Formula & Space group & System & Theory & Remark & Result \\
\hline
clean Ru(0001) & - & C atom (in CH3Zn; bonded to 3 H and Zn) of reacted ZnMe2 (split into CH3Zn (on Ru) and CH3 (on Ru)), at a coverage of 0.99/nm² & r²SCAN+rVV10 & other products may be lower & bond length C-H 1.09 Å; bond length C-Zn 1.94 Å; height above the adsorbate-free surface's top heavy atom 4.1 Å \\
Si(100)-(2×1):H with one H per dimer atom & - & etch step (*Si)2(*SiH)SiH + HCl(g) → (*Si)2SiHCl + *SiH2 (HCl breaking the Si-Si dimer bond; doped with As; As in place of a subsurface Si, two bonds from the site), simulation cell of 1.18 nm² & r²SCAN+rVV10 & not checked against measurements; a state is metallic, and so sensitive to the k-mesh & adsorption energy before reaction (negative if bound) -0.15 eV \\
bare Cu(111) versus methylated amorphous SiO2 (a model of SiOCH), with 2.8 Si-CH3 and 1.4 OH per nm² & - & initial uptake of RuO4 after the inhibitor 3-hexyne (100 Pa; a full layer wherever it stays), precursor at 10 Pa & transition-state theory on rev-vdW-DF2//r²SCAN+rVV10 (no better than guessing on published processes) & this method missed its lab check on sticking probabilities; first steps on ideal surfaces, not a film's selectivity; one patch of a glass that a learned potential made; the slab may have a lower form; this approach missed its lab check on selectivity; uptake on Cu(111) may be too high; uptake on SiOCH may be too low & log10 of the uptake rate on Cu(111) over that on SiOCH (150 °C) 13.8; log10 of the uptake rate on Cu(111) over that on SiOCH (250 °C) 11.9; log10 of the uptake rate on Cu(111) over that on SiOCH (350 °C) 10.6 \\
non-crystalline InGaZnO₄ formed by cooling at 270 kelvin per picosecond & - & O atom (neighbours Ga at 1.79 Å (which has 4 O), Ga at 1.88 Å (5 O), Zn at 2.01 Å (5 O)), defect-free melt-quenched model 4, after rearrangement to a lower-energy configuration, 1 eV broadening, energies calibrated against the measured peak of ZnO & LAK with a full core hole on r²SCAN geometries & such values missed their lab check; a learned potential made the glass & onset of the O K-edge absorption (where the cross-section reaches 0.25 Mb) 532.25 eV; centroid of the O K-edge absorption (over 528 to 548 eV) 538.59 eV; peak energy of the O K-edge absorption (1st of 2 peaks) 535.5 eV; peak energy of the O K-edge absorption (2nd of 2 peaks) 539.6 eV \\
gas-phase dissociative electron attachment e⁻ + nPrOH → CH3CH2CH2O + H⁻ & - & parent molecule: 1-propanol & B2GP-PLYP-D3(BJ)//ωB97X-D3(BJ) & not checked against measurements & thermochemical threshold energy at 0 K 3.81 eV \\
amorphous SiO₂ with 4.1×10¹⁴ OH/cm² & - & reaction [C11H19O2]* + HfCl4 → Cl* + [C11H19O2]HfCl3 at a full inhibitor layer of 2,2,6,6-tetramethyl-3,5-heptanedione (enol) (bound by Hthd + OH* → C11H19O2* + H2O; 1.4 per nm²), A = 1.45 nm² per cell & optB88-vdW//r²SCAN+rVV10 & not checked against measurements; an unconfirmed saddle; one patch of a glass that a learned potential made; the reference layer relaxed to a lower form; the slab has a lower form & transition-state energy (relative to the separated reactants) 1.20 eV; activation barrier (from the adsorbed state) 2.29 eV \\
hydroxylated monoclinic HfO2(-111), with 2.3 terminal OH and 2.3 bridging OH per nm² & - & O atom (in C9H21O3Ti; bonded to C and Ti, and to Hf of the surface; one of 2 alike) of the adsorbed product of the step O-H* + Ti(OiPr)4 → O-Ti(OiPr)3* + iPrOH, coverage 0.76 per nm² & r²SCAN+rVV10 & the product may have lower forms & bond length O-C 1.45 Å; bond length O-Ti 1.94 Å; bond length O-Hf (to the surface) 2.23 Å; height above the adsorbate-free surface's top heavy atom 0.4 Å \\
isolated Nb⁰–Ru⁰ atom pair & - & lowest-energy state found, classical scattering from the repulsive branch, as a function of c.m. collision energy & scalar-relativistic CCSD(T) & not checked against measurements; less sure, as one determinant describes the pair poorly & momentum-transfer cross section (at 100 eV) 4.34 Å²; momentum-transfer cross section (at 300 eV) 2.96 Å²; momentum-transfer cross section (at 1000 eV) 1.75 Å²; momentum-transfer cross section (at 3000 eV) 0.930 Å² \\
a free-standing (11-20) film of 10 cation layers cut from wurtzite (P63mc) AlN & - & at +2% biaxial strain, bare & r²SCAN+rVV10 & the same calculation in HSE06 missed its lab check; the k-mesh can miss a band edge & ionisation energy (from the bulk band edge, mean of both faces) 6.32 eV \\
amorphous oxide of In and Ga in the atomic ratio 3:1 & - & Ga atom (bonded to 4 O; 3.73 Å from the defect) at an O vacancy (charge +2; the missing O was bonded to 2 In and 1 Ga; nearest metals In at 2.5 Å, In at 2.6 Å, Ga at 2.9 Å, Ga at 3.1 Å and In at 3.5 Å) & r2SCAN meta-GGA & not checked against measurements; a learned potential made the glass; without the cell's charged background, about 0.2 eV higher per unit of positive charge; with the core hole its sign may differ & initial-state Ga 1s binding-energy shift (relative to its element's mean in the defect-free film) -0.05 eV; initial-state Ga 1s binding-energy shift (relative to the same atom without the defect) 0.03 eV \\
gaseous [InMe2(vinyl)]2 & - & - & PBE0-D3(BJ) & - & dipole moment 0.01 D; HOMO energy -6.96 eV; computed HOMO-LUMO gap 5.95 eV; zero-point energy 593.3 kJ/mol; standard entropy at 298 K 607 J/(mol K); harmonic wavenumber of the strongest infrared band 711 cm-1 \\
T-phase (P42/nmc) ZrO₂ (112) film with 3 layers of metal ions and vacuum on both sides & - & pristine surface, fixed symmetry, indexed using lattice parameters 3.6, 3.6 and 5.2 Å & r²SCAN+rVV10 & not checked against measurements; keeps its phase only while its symmetry is held & mean bond length in cation layer 1 (counted from the surface, mean of both faces) 2.058 Å; mean bond length in cation layer 2 (counted from the surface, mean of both faces) 2.051 Å \\
amorphous oxide of Ga and Zn in the atomic ratio 5:1 & - & O atom (bonded to 2 Ga and 1 Zn; to 2 Ga and 2 Zn without the defect; 2.38 Å from the defect) at interstitial H (charge +1; as a hydroxyl; nearest metals Ga at 2.5 Å, Ga at 2.5 Å, Zn at 2.5 Å, Zn at 2.5 Å and Ga at 2.6 Å) & r2SCAN meta-GGA & not checked against measurements; a learned potential made the glass; includes a lasting rearrangement of the glass; without the cell's charged background, about 0.2 eV higher per unit of positive charge; with the core hole its sign may differ & initial-state O 1s binding-energy shift (relative to its element's mean in the defect-free film) 0.26 eV; initial-state O 1s binding-energy shift (relative to the same atom without the defect) -0.04 eV \\
CaF2 & Fm-3m & interstitial F next to interstitial H, in its lowest form at each charge & r2SCAN meta-GGA & the supercell may bias an open shell's anisotropy; not checked against measurements & lowest principal value of the elastic dipole (positive if it expands the crystal) (charge +1, Fermi level at the valence band top) 4.6 eV; middle principal value of the elastic dipole (positive if it expands the crystal) (charge +1, Fermi level at the valence band top) 7.3 eV; highest principal value of the elastic dipole (positive if it expands the crystal) (charge +1, Fermi level at the valence band top) 11.0 eV \\
CaF2-type cobalt disilicide & - & Va_Co-mediated Pd_Co diffusion, path: the lowest for long-range travel & DFT (PBEsol) & not checked against measurements & lowest principal value of the saddle's elastic dipole less the ground state's orientation average (positive if it expands the crystal) -3.1 eV; middle principal value of the saddle's elastic dipole less the ground state's orientation average (positive if it expands the crystal) 2.8 eV; highest principal value of the saddle's elastic dipole less the ground state's orientation average (positive if it expands the crystal) 8.5 eV \\
A15 Nb₃Pt & Pm-3n & after r2SCAN structural relaxation & r²SCAN+SOC + Boltzmann transport with a constant relaxation time & the same calculation in r2SCAN missed its lab check on Hall coefficients for a constant mean free path; the lattice has imaginary phonons at 295 K in one or more functionals; the mean Hall coefficient's sign depends on the scattering that is assumed & ordinary weak-field Hall coefficient at 295 K (negative if electron-like) 6.41 ×10⁻¹⁰ m³/C \\